Calculated properties

- MgPd2PtO6 (Cmmm, No. 65), n-type conduction: r2SCAN + SOC (remark: The undoped crystal's own electrons and holes change the coefficient by 10 μV/K or more up to 10²⁰ per cm³ at 300 K, up to 10²¹ at 600 K and up to 10²¹ at 900 K, and the second set's often at heavier doping and lower temperature too. Those values, of which some even have their sign reversed, hang on the gap, and on giving electrons and holes the same relaxation time. r2SCAN usually makes a gap too narrow. HSE06 gives these bands a gap of 0.32 eV) (S²σ/τ)_max at T = 300 K 10 ×10¹⁰ W/(m K² s), (S²σ/τ)_max at T = 600 K 14 ×10¹⁰ W/(m K² s), (S²σ/τ)_max at T = 900 K 2.2 ×10¹⁰ W/(m K² s)
- Y2TiMoO8 (I-4, No. 82), n-type conduction: HSE06 + SOC (S²σ/τ)_max at T = 300 K 10 ×10¹⁰ W/(m K² s), (S²σ/τ)_max at T = 600 K 15 ×10¹⁰ W/(m K² s), (S²σ/τ)_max at T = 900 K 16 ×10¹⁰ W/(m K² s)